Formula & Space group & Theory & Remark & Heat of formation [eV atom⁻¹] \\
\hline
KAg$_{3}$Te$_{2}$ & C2/m, #12 & r2SCAN meta-GGA & - & -0.46 \\
Y5Rh2O12 & C2/m & DFT (PBEsol) & - & -2.70 \\
Sr3TiAl2O9 & P-3m1 & OFR2 & doubtful: it includes the strain energy of another functional's geometry & -2.93 \\
Cu$_{4}$Al & I4/m, #87 & DFT (PBEsol) & - & -0.16 \\
Ta$_{2}$RuCoSi$_{2}$ & R$\bar{3}$m, #166 & HSE06 hybrid DFT & doubtful: it includes the strain energy of another functional's geometry & -0.12 \\
SrPtAs2 & Cmcm & r2SCAN meta-GGA & - & -0.93 \\
ZrV2Te6 & C2/m & rVV10 & - & -0.42 \\
Mg$_{3}$Sc$_{4}$Rh & P4/mmm, #123 & HSE06 hybrid DFT & doubtful: it includes the strain energy of another functional's geometry & -0.34 \\